| Crystal | Symmetry | Method | Result |
|---|---|---|---|
| Al2MgY2 | Cmmm, no. 65 | r2SCAN meta-GGA | 4d orbital population per Y atom (occupied states) 2.3; Y 4d-band center vs. EF (occupied states) -1.36 eV; 3p orbital population per Al atom (occupied states) 2.4; Al 3p-band center vs. EF (occupied states) -2.25 eV |
| BaNi4As3 | P4/mmm | r2SCAN meta-GGA | elastic stiffness constant C11 157 GPa; elastic stiffness constant C12 57.0 GPa; elastic stiffness constant C13 71.3 GPa; elastic stiffness constant C33 127 GPa; elastic stiffness constant C44 40.7 GPa; elastic stiffness constant C66 20.2 GPa |
| AcRb3Sb2O6 | P-3m1, no. 164 | r2SCAN meta-GGA | atomic volume 22.2 Å³/atom |
| Ta3Ru5 | Pbam | r2SCAN meta-GGA | density of states at the Fermi level with spin-orbit coupling 0.34 per eV per atom; binding energy per atom relative to free atoms (SOC included) 7.04 eV/atom |
| LiFr2As | Cmcm, no. 63 | r2SCAN+rVV10 | electron m* (∥ a) 0.15 m_0; electron effective mass along [010] 0.16 m_0; electron effective mass along the c axis 0.16 m_0 |
| Ca2PbHgCl8 | P2/m | HSE06 hybrid DFT | calculated energy band gap 3.73 eV |
| InCa2Si2 | Cmmm, no. 65 | r2SCAN meta-GGA | shear modulus G 33.7 GPa; elastic modulus 82.1 GPa; negative ratio of transverse to axial strain 0.22; density 3.48 g/cm^3; bulk modulus (K) 47.5 GPa; elastic anisotropy index Aᵁ 0.43 |
| Sc2La2CSb2 | I4/mmm, no. 139 | r2SCAN meta-GGA | ωp 2.56 eV; root-mean-square Fermi velocity 3.12 ×10⁵ m/s; electrical resistivity times electron MFP 26.6 ×10⁻¹⁶ Ω m²; minimum plasma frequency 2.22 eV; maximum Drude plasma frequency 2.71 eV; ρ × λ (best axis) 25.2 ×10⁻¹⁶ Ω m² |
| BaSr2MgSe4 | Cmcm | r2SCAN+rVV10 | energy above the ground-state hull 49 meV per atom; cohesive energy 4.46 eV/atom; density 4.45 g/cm^3 |
| C14H15N5S2 | P-1, no. 2 | r2SCAN+rVV10 | effective mass mn* for electrons 21° away from [110] 5.0 m_0; electron effective mass in a direction tilted 18 degrees from the a axis 14 m_0; effective electron mass at 4° to the ab-plane normal 45 m_0 |
| AuCuPdMg3Y3 | P-6, no. 174 | r2SCAN meta-GGA | size of the Cu NMR quadrupolar coupling CQ 3.62 MHz; highest pure quadrupole resonance frequency of copper 1.81 MHz |
| WHBr6 | P-1, no. 2 | r2SCAN+U+rVV10 | electron band mass 2.60 m_0 |
| Ir3Nb2Ta | P4/mmm, no. 123 | r2SCAN meta-GGA | formation energy per atom -0.61 eV/atom |
| ZrCaTeO6 | P-31c, no. 163 | r2SCAN meta-GGA | Vzz(Ca) 0.04 ×10²¹ V/m²; η of the EFG at Ca 0.00; size of the Ca NMR quadrupolar coupling CQ 0.039 MHz; highest pure quadrupole resonance frequency of calcium 0.008 MHz; Vzz(Zr) 9.55 ×10²¹ V/m²; η of the EFG at Zr 0.00 |
| AgNi2Sr2 | Immm, no. 71 | r2SCAN meta-GGA | 3d orbital population per Ni atom (occupied states) 9.1; Ni 3d-band center vs. EF (occupied states) -1.28 eV; 4d orbital population per Ag atom (occupied states) 9.9; Ag 4d-band center vs. EF (occupied states) -5.07 eV |
| CaCu3Ga2 | P6/mmm | r2SCAN meta-GGA | calculated energy band gap 0.00 eV |